DFT results

Task: estimate the r²SCAN result for In2Ga3Al3As8 (space group P3m1) (-2.4% biaxial strain in the (10-10) plane).
Answer: elastic strain energy 13.39 meV per atom and average of the two in-plane principal stresses (tension taken as positive) -3.733 GPa

Q: What does Stillinger-Weber (force field) give for HgZnSe2 (mercury zinc selenide) (space group Cm, no. 8) (+0.75% strain applied along the [11-20] axis)?
A: The elastic strain energy is 0.312 meV per atom and the longitudinal stress in uniaxial tension (+) or compression (−) is 0.531 GPa.

Q: What does LDA give for SnBr2 (tin bromide) (space group Pnma, no. 62) (-1.5% strain applied along the [001] axis)?
A: The elastic strain energy is 0.244 meV per atom and the longitudinal stress in uniaxial tension (+) or compression (−) is -0.183 GPa.

Q: What does MACE-MPA-0 (machine-learned potential) give for Zr2CrWTa4C8 (space group P-1) (-3% biaxial strain in the (001) plane)?
A: The elastic strain energy is 43.65 meV per atom and the average of the two in-plane principal stresses (tension taken as positive) is -21.72 GPa.

Q: What does GGA-PBEsol give for BaScAuTe3 (barium scandium gold telluride) (space group Cmcm, no. 63) (under biaxial strain of -2.4% in the (001) plane, other dimensions fixed)?
A: The elastic strain energy is 12.60 meV per atom and the average of the two in-plane principal stresses (tension taken as positive) is -3.089 GPa.

Q: What does SevenNet-0 (machine-learned potential) give for intermetallic MnNi2 (space group P2_1/m, no. 11) (-1.5% strain applied along the [100] axis)?
A: The elastic strain energy is 0.985 meV per atom and the longitudinal stress in uniaxial tension (+) or compression (−) is -1.902 GPa.

Q: What does r²SCAN give for PtI2Br (space group C2/c, no. 15) ((001) plane strained biaxially by +1%)?
A: The elastic strain energy is 0.395 meV per atom and the average of the two in-plane principal stresses (tension taken as positive) is 0.220 GPa.

Task: estimate the vdW-DF-cx result for intermetallic Au8Ag3 (space group C2/m, no. 12) ((001) plane strained biaxially by +3%).
Answer: elastic strain energy 9.318 meV per atom and average of the two in-plane principal stresses (tension taken as positive) 2.670 GPa

Task: estimate the r²SCAN result for Sn4Ge10SiC (space group P1) (-0.75% biaxial strain in the (001) plane).
Answer: elastic strain energy 1.217 meV per atom and average of the two in-plane principal stresses (tension taken as positive) -1.033 GPa

Q: What does MACE-MPA-0 (machine-learned potential) give for Cs3Ag2I (space group P4/mmm) (+3% uniaxial strain along [100], other dimensions held)?
A: The elastic strain energy is 2.285 meV per atom and the longitudinal stress in uniaxial tension (+) or compression (−) is 0.501 GPa.

Q: What does r²SCAN give for Ti3Ru3IrPt2Sn3 (space group Imm2) (+1.5% uniaxial strain along [100])?
A: The elastic strain energy is 1.791 meV per atom and the longitudinal stress in uniaxial tension (+) or compression (−) is 2.480 GPa.

Task: estimate the EAM (force field) result for Co2Pt5Ni3 (space group C2/m) (+0.8% biaxial strain in the (001) plane).
Answer: elastic strain energy 1.292 meV per atom and average of the two in-plane principal stresses (tension taken as positive) 2.019 GPa